Computed values

reaction Ru(EtCp)* → Ru* + (EtCp)* on Ru(0001) | r²SCAN+rVV10//rev-vdW-DF2 (remark: this method puts whole depositions too far uphill) | reaction energy E_rxn, non-interacting separate adsorbates: -0.04 eV
reaction Ru(acac)(CO)* → Ru(CO)* + acac* on Ru/Si-terminated CsCl-type RuSi(110), acac: acetylacetonate | r²SCAN+rVV10//rev-vdW-DF2 (remark: this method puts whole depositions too far uphill) | reaction energy E_rxn, non-interacting separate adsorbates: 1.06 eV
BF* → B* + F* on Rh(111) | rev-vdW-DF2 (remark: not checked against measurements) | reaction energy E_rxn, non-interacting separate adsorbates: 2.02 eV
amorphous Si2N2O, reaction Si-O + HBr → Si-Br + H-O of one molecule with one Si-O bond, at one 1.64 Å bond picked as typical, with the attacked Si bonded to 1 O and 3 N, and the leaving O to 2 Si at an angle of 126° to the bond | r²SCAN on r²SCAN+rVV10 geometries (remark: the same calculation in r2SCAN+rVV10 missed its lab check on reaction energies; a learned potential made the glass; other bonds change too) | reaction energy ΔE referenced to the isolated molecule and the bare glass, negative if favorable: 1.90 eV
amorphous Al2O3 with 7.2 OH per nm², reaction EtSH → SEt* + H* (by S-H scission; EtSH = ethanethiol), 1.11 nm² cell | HSE06-D3(BJ)//r²SCAN+rVV10 (remark: not checked against measurements; one patch of a glass that a learned potential made; the slab has a lower form) | reaction energy with the products still adsorbed, referenced to the separated reactants: -0.35 eV
amorphous Ta2O5 with 4.7 OH per nm², reaction [C2H3O2]H* + Ru(EtCp)2 → [C2H3O2]Ru(EtCp)* + EtCpH (Ru(EtCp)2 = bis(ethylcyclopentadienyl)ruthenium) at a full inhibitor layer of acetic acid (bound by AcOH + OH* → C2H3O2* + H2O; 3.9 per nm²), less one molecule per cell,, 1.27 nm² cell | ωB97M-V//r²SCAN+rVV10 (remark: not checked against measurements; its electronic state is in doubt; one patch of a glass that a learned potential made; the slab has a lower form) | overall reaction energy, separated reactants to separated products: 0.78 eV
reaction Mo(CH2CHCH2)Cp(CO)* → Mo(CH2CHCH2)(CO)* + (Cp)* on Mo(110) | RPBE//rev-vdW-DF2 (remark: this method puts whole depositions too far uphill) | reaction energy E_rxn, non-interacting separate adsorbates: -0.30 eV
decomposition of chemisorbed or physisorbed CH₃ to surface-bound CH₂ and H on Al/Ir-terminated IrAl(110) | rev-vdW-DF2 (remark: not checked against measurements) | reaction energy E_rxn, non-interacting separate adsorbates: -0.05 eV
clean W(110) surface, reaction Hf(NMe2)4 → C8H23HfN4* + H* (by C-H scission; Hf(NMe2)4 = tetrakis(dimethylamido)hafnium) at a full inhibitor layer of methanethiol (bound by MeSH → CH3S* + ½ H2; 8.1 per nm²), less one molecule per cell,, 1.48 nm² cell | r²SCAN+rVV10 (remark: not checked against measurements; a product has no bond to the surface, and might desorb; the reference layer relaxed to a lower form) | reaction energy with the products still adsorbed, referenced to the separated reactants: 0.08 eV
α-cristobalite SiO₂(101) with 4.9 single Si-OH groups per nm², reaction Mg-O-H* + HfCl4 → Mg-O-HfCl3* + HCl (next cycle's ligand exchange; following O-H* + MgCp2 → O-Mg(C5H5)* + CpH and then O-Mg(C5H5)* + H2O → O-Mg(OH)* + CpH; the grafted Mg is bonded to two O and one OH of the surface), 1.63 nm² cell | rev-vdW-DF2//r²SCAN+rVV10 (remark: not checked against measurements; the reference surface relaxed to a lower form) | E_rxn at the most stable site found (separated products vs. separated reactants): -0.15 eV
SiH₃CH₂CHCH₂* dissociation into CH₂CHCH₂* and SiH₃* on the Co/Si-terminated CoSi(100) surface | rev-vdW-DF2 (remark: not checked against measurements) | reaction energy E_rxn, non-interacting separate adsorbates: -0.19 eV
the reaction SiHCl* → SiCl* + H* on Si-terminated NbSi2(10-12) | rev-vdW-DF2 (remark: not checked against measurements) | reaction energy E_rxn, non-interacting separate adsorbates: -0.41 eV